## ZrHg (P4/mmm)
rSCAN results
density of states within about 0.4 eV of the Fermi level: 0.926 states/eV per atom

## Mn$_3$FeNi$_{12}$ (Cmmm), neutral H in an interstitial position, 32-site supercell
r²SCAN results
largest shift of a host atom: 0.081 Å

## CrSbS$_3$ (Pnma), (001) facet, 18.8 Å thick film
GGA-PBEsol results
electron affinity: 4.55 eV

## RhCu8 (I4/mmm), Li substituting for Cu (next to 10 Cu and 2 Rh), 1 in 24
PET-OMAD-S (machine-learned potential) results
substitution energy: -0.19 eV

## SmFeO$_3$ (Pnma), (100) facet, 10.6 Å thick film
GGA-PBEsol results
remark: doubtful: the cells may differ in a second way, such as a distortion that only some of them made, so their differences needn't come from the stated change
magnetic moment: 1.18 μB/atom

## Zn8S3Se4Te (Pm), neutral Se interstitial, 32-atom cell
r²SCAN results
largest shift of a host atom: 1.477 Å

## TaRuCoGa (F-43m)
r²SCAN results
volume: 13.9 Å³/atom

## Ti$_3$Bi (C2), neutral missing Ti atom (8-fold site), 32-site supercell
HSE results
density of states within about 0.4 eV of the Fermi level: 0.660 states/eV per atom

## HfTa2Nb3N6 (P-6m2), neutral N interstitial, 48-atom cell
HSEsol results
density of states within about 0.4 eV of the Fermi level: 0.159 states/eV per atom

## MnN$_4$H$_8$Cl$_2$ (C2/m)
optB86b-vdW+U results
largest spin moment on one atom: 4.624 μB

## Pb$_4$Sn$_2$Te$_5$Se (C2/m)
HSE results
mean distance from Se to its 6 nearest neighbours: 3.092 Å
mean distance from Te to its 6 nearest neighbours: 3.227 Å

## Zr4NO (I41md)
SevenNet-0 (machine-learned potential) results
formation energy: -1.46 eV/atom

## LaScPd$_2$ (P4/mmm), neutral La on the Pd site, 32-site supercell
optB88-vdW results
density of states within about 0.4 eV of the Fermi level: 0.903 states/eV per atom

## K2Na2HgAs2 (R-3m), (11-20) surface, 5.3 Å film
BLYP results
electron affinity: 1.29 eV

## LaYGe3 (C2/c)
SG4 results
density of states within about 0.4 eV of the Fermi level: 0.525 states/eV per atom

## CsRbCdHgSb$_2$ (P3m1), neutral H in an interstitial position, 24-atom simulation cell, with respect to the elemental phases
TM results
remark: doubtful: it includes the strain energy of another functional's geometry
formation energy: 0.82 eV

## NbC (P6$_3$/mmc), neutral missing C atom (site 1 of 2), 48-site supercell
r²SCAN results
density of states within about 0.4 eV of the Fermi level: 0.388 states/eV per atom

## CaMnIrGe$_2$ (I-4m2), (100) facet, 8.0 Å thick film
r²SCAN results
surface energy: 1.35 J/m2

## RuTlF$_6$ (R-3m), (11-20) facet, 11.5 Å thick film
HSE results
remark: doubtful: it includes the strain energy of another functional's geometry
surface energy: 0.04 J/m2

## YZr$_3$N$_4$ (Cmmm), neutral H in an interstitial position, 32-atom simulation cell, with respect to the elemental phases
SevenNet-0 (machine-learned potential) results
formation energy: 0.44 eV

## MgHfNi (P-62m)
r²SCAN results
volume: 16.8 Å³/atom

## RbWCl$_6$ (R-3m), Mn-on-W substitution, 1/4 substitution
r²SCAN results
remark: doubtful: the cells may be in different spin or electronic states, so their differences needn't come from the stated change
density of states within about 0.4 eV of the Fermi level: 0.237 states/eV per atom

## Fe3C (P6322), neutral C interstitial, 24-atom cell
r²SCAN results
density of states within about 0.4 eV of the Fermi level: 0.535 states/eV per atom
spin polarisation near the Fermi level: -52.71 %
net spin moment of the cell: 39.54 μB
largest spin moment on one atom: 2.377 μB

## WNiSi (Pnma)
r²SCAN results
density of states within about 0.4 eV of the Fermi level: 0.469 states/eV per atom